NbC (niobium carbide) (space group F-43m), (110) surface, film thickness 5.1 Å by DFT (PBEsol) -> mean nearest-neighbour distance 2.025 Å, geometric slab thickness excluding atomic radii 3.543 Å, shortest interatomic distance 2.007 Å
PtNiAl2 (space group Pmn21), (100) surface, 6.2 Å film by DFT (PBEsol) -> mean nearest-neighbour distance 2.448 Å, geometric slab thickness excluding atomic radii 4.131 Å, shortest interatomic distance 2.398 Å
ordered Mg0.5Zn0.5O (space group P3m1), (11-20) surface, film thickness 6.5 Å by r2SCAN meta-GGA -> mean nearest-neighbour distance 1.908 Å, geometric slab thickness excluding atomic radii 4.969 Å, shortest interatomic distance 1.872 Å
MoCoSi (space group F-43m), (110) surface, 7.8 Å film by DFT (PBE) -> mean nearest-neighbour distance 2.322 Å, geometric slab thickness excluding atomic radii 6.095 Å, shortest interatomic distance 2.262 Å
ordered Ga0.4Al0.6Sb (space group Cm), (010) surface, film thickness 6.6 Å by DFT (PBE) -> mean nearest-neighbour distance 2.689 Å, geometric slab thickness excluding atomic radii 4.934 Å, shortest interatomic distance 2.676 Å
Ti2PBr (space group P-6m2), (11-20) surface, film thickness 5.0 Å by DFT (PBE) -> mean nearest-neighbour distance 2.464 Å, geometric slab thickness excluding atomic radii 5.645 Å, shortest interatomic distance 2.417 Å
SrZrO3 (space group Pnma), (001) surface, 8.6 Å film by DFT (PBEsol) -> mean nearest-neighbour distance 2.111 Å, geometric slab thickness excluding atomic radii 7.566 Å, shortest interatomic distance 1.920 Å
ordered In0.5Ga0.5Se (space group R3m), two-dimensional (2D) nanosheet, N = 2 layers by PBE+D3(BJ) -> mean nearest-neighbour distance 2.574 Å, z_max − z_min of the atomic positions 13.25 Å, mean spacing of neighbouring layers 8.132 Å
Fe2CoNi (space group Pmmm), (110) surface, 6.2 Å film by DFT (PBE) -> mean nearest-neighbour distance 2.415 Å, geometric slab thickness excluding atomic radii 4.213 Å, shortest interatomic distance 2.357 Å
GeBi2Se2Te2 (space group R3m), two-dimensional (2D) nanosheet, 1L nanosheet by rev-vdW-DF2 -> mean nearest-neighbour distance 2.923 Å, z_max − z_min of the atomic positions 11.01 Å, lattice parameter a 4.185 Å
intermetallic Pd4ZnAl (space group Pmn2_1), (100) surface, film thickness 4.1 Å by DFT (PBEsol) -> mean nearest-neighbour distance 2.516 Å, geometric slab thickness excluding atomic radii 2.524 Å, shortest interatomic distance 2.417 Å
HfMoN2 (hafnium molybdenum nitride) (space group P-6m2), (11-20) surface, film thickness 9.0 Å by DFT (PBEsol) -> mean nearest-neighbour distance 2.040 Å, geometric slab thickness excluding atomic radii 7.670 Å, shortest interatomic distance 1.996 Å
LuReNiAl (space group F-43m), (110) surface, 4.4 Å film by DFT (PBEsol) -> mean nearest-neighbour distance 2.534 Å, geometric slab thickness excluding atomic radii 3.369 Å, shortest interatomic distance 2.489 Å
Nb2MoN3 (space group Cmcm), (100) surface, 13.1 Å film by DFT-LDA -> mean nearest-neighbour distance 2.114 Å, geometric slab thickness excluding atomic radii 11.52 Å, shortest interatomic distance 2.027 Å
intermetallic HfSn (space group R-3m), (11-20) surface, film thickness 6.4 Å by DFT (PBEsol) -> mean nearest-neighbour distance 2.934 Å, geometric slab thickness excluding atomic radii 4.757 Å, shortest interatomic distance 2.888 Å
trirutile Li2TiF6, (001) surface, film thickness 8.9 Å by DFT (PBEsol) -> mean nearest-neighbour distance 1.879 Å, geometric slab thickness excluding atomic radii 7.153 Å, shortest interatomic distance 1.852 Å